- cubic CsRbNbI₆ in F-43m: DFT-LDA (remark: doubtful: the cell and its end members may not have kept one structure) energy of mixing from Cs2NbI6 and Rb2NbI6 in the Fm-3m structure 0.378 meV/atom